Computed values

| Formula | Case | Method | Remark | Result |
|---|---|---|---|---|
| isolated slab with 6 metal-atom layers built from bulk ferroelectric Pca21 ZrO2 in the (100) orientation | Dy-doped in the second cation plane, 2 Zr replaced and 1 O removed per 1×2 cell of 51 Å², no adsorbates, polar axis c | r2SCAN on r2SCAN+rVV10 geometries | not checked against measurements; the doped film is only metastable | Dy incorporation energy per Dy (bixbyite Dy2O3 in, monoclinic ZrO2 out) 0.526 eV per Dy; vacuum-level step change ΔΔE_vac (doped minus undoped, dopant side minus opposite side) -0.38 eV |
| m-Hf0.5Zr0.5O2 (001) slab in vacuum (P21/c, 6 cation layers) | layer-ordered Hf/Zr, (2×1) surface cell, no adsorbates, 2 Dy on Hf sites with 1 O vacancy per 53 Å² cell, dopants one cation layer below the surface on the face with the lower pre-doping vacuum level | one-shot HSE06 on r2SCAN+rVV10 orbitals and geometries | not checked against measurements | Dy incorporation energy per Dy (bixbyite Dy2O3 in, monoclinic HfO2 out) 0.456 eV per Dy |